Computed values

Compound & Theory & Remark & Result \\
\hline
dissociative splitting of N$_2$(ads) to 2 N(ads) over Al-terminated Ni$_2$Al$_3$ (10$\bar{1}$1) & r2SCAN+rVV10//rev-vdW-DF2 & the same calculation in rev-vdW-DF2 missed its lab check & activation energy from the adsorbed reactant 1.14 eV; transition-state energy referenced to the vapour-phase reactant -0.21 eV \\
surface step ZrCl₄* + AlCl₃* → AlCl₄* + ZrCl₃* at the Al-terminated (110) facet of D0_23-type ZrAl₃ & optB88-vdW//rev-vdW-DF2 & the same calculation in rev-vdW-DF2 missed its lab check; a much lower path may exist; further bonds break past the saddle & activation energy relative to the separately adsorbed reactants 1.89 eV \\